{"formula": "gaseous CF3SO3H", "case": "name: trifluoromethanesulfonic acid", "xc": "binary-encounter-Bethe (BEB) theory on G0W0 levels//ωB97X-D3(BJ)", "remark": "not checked against measurements", "total electron impact ionisation cross-section at 15 eV [Å²]": 0.278, "total electron impact ionisation cross-section at 20 eV [Å²]": 1.77, "total electron impact ionisation cross-section at 30 eV [Å²]": 5.31, "total electron impact ionisation cross-section at 50 eV [Å²]": 9.38, "total electron impact ionisation cross-section at 70 eV [Å²]": 11.1, "total electron impact ionisation cross-section at 100 eV [Å²]": 11.8}
{"formula": "gaseous SeO3", "case": "name: selenium trioxide", "xc": "binary-encounter-Bethe (BEB) theory on G0W0 levels//ωB97X-D3(BJ)", "remark": "not checked against measurements", "total electron impact ionisation cross-section at 15 eV [Å²]": 0.309, "total electron impact ionisation cross-section at 20 eV [Å²]": 1.62, "total electron impact ionisation cross-section at 30 eV [Å²]": 3.93, "total electron impact ionisation cross-section at 50 eV [Å²]": 6.28, "total electron impact ionisation cross-section at 70 eV [Å²]": 7.11, "total electron impact ionisation cross-section at 100 eV [Å²]": 7.33}